hydroxylated (101) surface of α-cristobalite SiO<sub>2</sub>, 4.9 OH nm⁻², all single silanols, reaction Fe(CO)5 → Fe(CO)4* + CO (neutral ligand's displacement), 1.63 nm² cell; HSE06-D3(BJ)//r2SCAN+rVV10 (remark: not checked against measurements); activation energy with respect to the adsorbed reactant 1.64 eV; transition-state energy relative to the separated reactants 1.06 eV; reverse activation energy from the adsorbed products 0.48 eV; maximum uphill energy along the full pathway through desorption, from any state to any later one 1.64 eV
Si(100)-(2×1), with one H on each dimer atom, etch step (*Si)2SiI2 → the surface without it + SiI2(g) (SiI2 leaving; once the site has reacted with 1 HI), 1.18 nm² cell; r2SCAN+rVV10 (remark: this method missed its lab check on barriers; no saddle was found); activation energy 3.14 eV
a-Si<sub>3</sub>N<sub>4</sub> (NH<sub>2</sub> areal density = 4.3 nm⁻², NH areal density = 4.3 nm⁻²), etch step (*N)3Si(NH2) + HF(g) → (*N)3SiF + NH3(g) (HF replacing NH2, with a neighbouring group of the surface as the proton's relay), at the Si that starts bonded to N at 1.72, N at 1.75, N at 1.77 and N at 1.77 Å, whose 1.72 Å bond breaks, 1.16 nm² cell; HSE06-D3(BJ)//r2SCAN+rVV10 with a ωB97M-V cluster correction (remark: r2SCAN+rVV10 missed its lab check on barriers; its edge-sharing tetrahedra may be unusually reactive; one patch of a glass that a learned potential made; one site of one small amorphous model; the surface is metastable, as it has a lower form); reaction barrier measured from the adsorbed initial state 1.34 eV; transition-state energy relative to the separated reactants 0.47 eV; reverse activation energy relative to the adsorbed products 1.70 eV; largest forward energy span between any two states of the reaction profile, including desorption 1.34 eV
otherwise H-covered diamond(001)-2×1, reaction H2O(g) → OH* + H* (dissociative adsorption) at the two atoms of one dimer (bare C and bare C), 1.01 nm² cell; ωB97M-V//r2SCAN+rVV10 with a CCSD(T) cluster correction (remark: r2SCAN+rVV10 missed its lab check on barriers); activation energy with respect to the adsorbed reactant 1.23 eV; transition-state energy relative to the separated reactants 0.94 eV; reverse activation energy 3.83 eV
chlorine-terminated Ge(111) surface, reaction GeCl2(g) + Cl* → GeCl3* (insertion in a surface bond) at a surface Ge atom, 1.25 nm² cell; RPBE//r2SCAN+rVV10 (remark: not checked against measurements); activation energy with respect to the adsorbed reactant 1.48 eV; transition-state energy relative to the separated reactants 1.63 eV; reverse activation energy 0.65 eV; overall energy barrier (largest rise from any state to a later one) 1.63 eV
clean AlN(10-10), reaction Al(CH3)3(g) → Al(CH3)2* + CH3* (dissociative adsorption; Al(CH3)2 goes to the N atom and CH3 to the Al atom) at two top atoms that face each other across a trough (bare Al and bare N), 1.23 nm² cell; r2SCAN+rVV10 (remark: this method missed its lab check on barriers; the saddle may be that of another motion); activation energy with respect to the adsorbed reactant 0.39 eV; transition-state energy relative to the separated reactants -2.63 eV; reverse activation energy 0.73 eV
otherwise H-terminated Ge(001)-(2×1), reaction Si3H8(g) → SiH(SiH3)2* + H* (dissociative adsorption; SiH(SiH3)2 goes to the Ge atom and H to the Sn atom) at the two atoms of one dimer (bare Ge and bare Sn), 2.56 nm² cell; HSE06-D3(BJ)//r2SCAN+rVV10 with a ωB97M-V cluster correction (remark: r2SCAN+rVV10 missed its lab check on barriers; a lower path may exist); activation energy with respect to the adsorbed reactant 1.24 eV; transition-state energy relative to the separated reactants 0.47 eV; reverse activation energy 2.39 eV; overall energy barrier (largest rise from any state to a later one) 1.24 eV
hydroxylated α-Al2O3(0001), with 15.3 bridging OH per nm², reaction O-H* + SiH3Me → O-SiH2Me* + H2 (first ligand exchange), 1.37 nm² cell; r2SCAN+rVV10 (remark: this method missed its lab check on barriers; a higher saddle may lie on the way); ΔE‡ relative to the adsorbed reactants 1.30 eV; transition-state energy relative to the separated reactants 0.92 eV; reverse activation energy relative to the adsorbed products 1.82 eV; maximum rise in energy from any state to a later one on the full reaction and desorption profile 1.30 eV